Calculated properties

Q: What does r²SCAN+rVV10 give for the reaction Ru(dmbd)(CO)2* + H2 → Ru(dmbd)(CO)(H2)* + CO (with the co-reactant's H-H bond parted) on amorphous Si3N4 with 4.3 NH2 and 4.3 NH per nm², carrying the product of Ru(dmbd)(CO)3 → Ru(dmbd)(CO)2* + CO (1.16 nm² of surface per supercell) (remark: its edge-sharing tetrahedra may be unusually reactive; one patch of a glass that a learned potential made; the slab has a lower form)?
A: The Ru–H bond length of the newly formed bond in the product is 1.63 Å.